According to HSE12, the (110) surface of HgGeSe (space group Pmn21) (6.6 Å film) has an ionization potential of 4.85 eV.
At the r2SCAN level, a (010)-oriented film of BaZnP (about 12 Å thick (on the ordered crystal's own axes), with Cd for the outermost Zn) shows an ionization potential of 3.00 eV.
According to PBEsol, the In2AsBi (110) surface (space group I-42d) (6.9 Å film) has an ionization potential of 4.48 eV.
At the r2SCAN level, the TaAlN2 (11-20) surface (space group P3m1) (6.2 Å film) shows an ionization potential of 3.78 eV.
According to HISS, the BaPdO3 (10-10) surface (space group P6_3mc) (9.8 Å film) has an ionization potential of 5.69 eV.
According to HSE06, the (100) surface of Cd5SSe4 (space group I-4m2) (8.5 Å film) has an ionization potential of 6.29 eV.
According to r2SCAN, a (100) film of CuNb2O6 (about 11 Å thick (on the ordered crystal's own axes)) (remark: not the ground state) has an ionization potential of 6.25 eV.
According to r2SCAN+rVV10, the bismuth cobaltite (001) surface (space group Pnma) (10.6 Å film) (remark: doubtful: the cell isn't fully relaxed) has an ionization potential of 4.44 eV.
According to PBEsol, the Hg4ZnSe2Te3 (100) surface (space group Imm2) (4.4 Å film) has an ionization potential of 5.04 eV.
According to PBEsol, Ti substituting for Sb in a sheet of SbBO3 (1 in 6) (remark: doubtful) has an ionization potential of 3.59 eV.
According to MGGAC, the InGaAs2 (010) surface (space group Pmc2_1) (7.2 Å film) has an ionization potential of 5.48 eV.
At the HSE06 level, the ThRhSb (110) surface (space group F-43m) (4.7 Å film) shows an ionization potential of 3.77 eV.
According to PBEsol, the MgHgO2 (001) surface (space group C2/c) (10.7 Å film) has an ionization potential of 5.89 eV.
At the HSE06 level, a (110) film of Ga2NP (about 9 Å thick (on the ordered crystal's own axes)) shows an ionization potential of 5.84 eV.
At the HISS+SOC level, a free-standing 2D crystal of Li2TeCl6 (space group P-31m) (3 layers) shows an ionization potential of 7.96 eV.
At the TM level, the vacancy-ordered double perovskite potassium hexachlorotitanate (111) surface (space group Fm-3m) (5.6 Å film) shows an ionization potential of 6.93 eV.
According to SCAN, a free-standing 2D crystal of silicon carbide has an ionization potential of 5.19 eV.
At the rMS-RPBEl level, the (010) surface of Rb2SrSn2Se4 (space group C2/m) (8.4 Å film) shows an ionization potential of 3.88 eV.
At the PBEsol+D3(BJ) level, the SrCuBiS3 (010) surface (space group P2_1/m) (7.9 Å film) shows an ionization potential of 4.39 eV.
According to TASK, the aluminum oxide (001) surface (space group P2_1/c) (10.1 Å film) has an ionization potential of 7.69 eV.
According to LDA, the (100) surface of Zr2TiGeO8 (space group Cmmm) (9.9 Å film) has an ionization potential of 7.81 eV.
According to PBEsol, the K2NaI3 (100) surface (space group Immm) (9.5 Å film) has an ionization potential of 5.47 eV.
At the r2SCAN level, the manganese hexafluorotitanate (001) surface (space group Fm-3m) (11.9 Å film) shows an ionization potential of 6.73 eV.
According to r2SCAN, the RbNa5As2 (010) surface (space group Immm) (8.9 Å film) has an ionization potential of 2.64 eV.
At the optB88-vdW level, the MgHfNi2Bi2 (110) surface (space group I-42d) (4.4 Å film) shows an ionization potential of 3.87 eV.
At the HISS level, the SrSbS2I (010) surface (space group P2_1/m) (15.7 Å film) shows an ionization potential of 5.90 eV.
According to r2SCAN, a (100)-oriented film of TaWO4 (about 8 Å thick ({001} on the underlying tetragonal axes), with Ru for the outermost Ta) has an ionization potential of 3.84 eV.
According to LDA, germanium incorporated on the cobalt sublattice (Ge(Co)) in a sheet of CoAlCl6 (1 in 4) has an ionization potential of 6.77 eV.
At the r2SCAN level, the Cs2CuAuCl2Br4 (100) surface (space group I4/mmm) (3.7 Å film) shows an ionization potential of 5.26 eV.
At the BLYP level, the (010) surface of Sr2Sc2O5 (space group C2/m) (4.1 Å film) shows an ionization potential of 3.75 eV.
According to HSE06, the (10-10) surface of SiSn (space group P-3m1) (3.7 Å film, hydrogen-capped) has an ionization potential of 5.28 eV.
According to PBEsol, the In3GaNAs3 (010) surface (space group Cm) (4.0 Å film) has an ionization potential of 5.41 eV.